First-principles data

2H delafossite AlAgO2, +1.5% biaxial strain in the (11-20) plane / GAM / energy difference ΔE with respect to the unstrained lattice: 5.255 meV atom⁻¹ / direction-averaged in-plane stress σ_ip (positive for tension): 4.708 GPa
hexagonal ZnTe (P63mc), +2.4% biaxial strain in the (10-10) plane, other dimensions held / rev-vdW-DF2 / energy difference ΔE with respect to the unstrained lattice: 10.84 meV atom⁻¹ / direction-averaged in-plane stress σ_ip (positive for tension): 2.312 GPa
L12 TaCo3 (Pm-3m), +1.5% biaxial strain in the (001) plane / PET-MAD-S 1.6 (machine-learned potential) / energy difference ΔE with respect to the unstrained lattice: 6.293 meV atom⁻¹ / direction-averaged in-plane stress σ_ip (positive for tension): 5.708 GPa
PbSi2CGe2 (P3m1), +1% biaxial strain in the (11-20) plane / HISS / energy difference ΔE with respect to the unstrained lattice: 2.729 meV atom⁻¹ / direction-averaged in-plane stress σ_ip (positive for tension): 2.168 GPa
ordered PbS0.4Se0.4Te0.2 (R3m), +2% uniaxial strain along [0001] / GGA-PBEsol / energy difference ΔE with respect to the unstrained lattice: 1.679 meV atom⁻¹ / tension-positive uniaxial stress: 0.973 GPa
MoHfGe (Pnma), +1% biaxial strain in the (010) plane / SevenNet-0 (machine-learned potential) / energy difference ΔE with respect to the unstrained lattice: 1.040 meV atom⁻¹ / direction-averaged in-plane stress σ_ip (positive for tension): 0.978 GPa
Mn2FeGa (F-43m), -3% biaxial strain in the (001) plane / HSE12 (remark: doubtful) / energy difference ΔE with respect to the unstrained lattice: 3.726 meV atom⁻¹ / direction-averaged in-plane stress σ_ip (positive for tension): -0.835 GPa
ordered Ga0.25Al0.75N (R3m), +2% biaxial strain in the (0001) plane, other dimensions held / r²SCAN / energy difference ΔE with respect to the unstrained lattice: 13.37 meV atom⁻¹ / direction-averaged in-plane stress σ_ip (positive for tension): 9.905 GPa
CdAs2 (I4122), -3% biaxial strain in the (110) plane / PET-OMat-S (machine-learned potential) / energy difference ΔE with respect to the unstrained lattice: 12.33 meV atom⁻¹ / direction-averaged in-plane stress σ_ip (positive for tension): -2.552 GPa
Ru2Mo3Cr (R-3m), +2.4% biaxial strain in the (11-20) plane / MACE-MPA-0 (machine-learned potential) / energy difference ΔE with respect to the unstrained lattice: 18.80 meV atom⁻¹ / direction-averaged in-plane stress σ_ip (positive for tension): 8.365 GPa
SnGeSi (P-3m1), +5.4% shear strain between [11-20] and [1-100] / GFN1-xTB (tight binding) / energy difference ΔE with respect to the unstrained lattice: 6.776 meV atom⁻¹ / tangential stress: 1.518 GPa
Sr2Ta2O7 (Cmcm), +2.25% shear strain between [100] and [001] / GGA-PBEsol / energy difference ΔE with respect to the unstrained lattice: 2.181 meV atom⁻¹ / tangential stress: 2.237 GPa
rutile GeO2 (P42/mnm), +4.5% shear strain between [001] and [110] / GGA-PBEsol / energy difference ΔE with respect to the unstrained lattice: 8.621 meV atom⁻¹ / tangential stress: 6.560 GPa
MoSTe (Cm), +3% uniaxial strain along [010], other dimensions held / PET-OMat-S+D3(BJ) (machine-learned potential) / energy difference ΔE with respect to the unstrained lattice: 9.364 meV atom⁻¹ / tension-positive uniaxial stress: 4.551 GPa
ordered ZnSiP0.5As1.5 (C2), +3% biaxial strain in the (001) plane, other dimensions held / r²SCAN / energy difference ΔE with respect to the unstrained lattice: 21.37 meV atom⁻¹ / direction-averaged in-plane stress σ_ip (positive for tension): 5.136 GPa
Cd2PbSeTe2 (Cm), +0.75% uniaxial strain along [010] / DFT-LDA / energy difference ΔE with respect to the unstrained lattice: 0.161 meV atom⁻¹ / tension-positive uniaxial stress: 0.240 GPa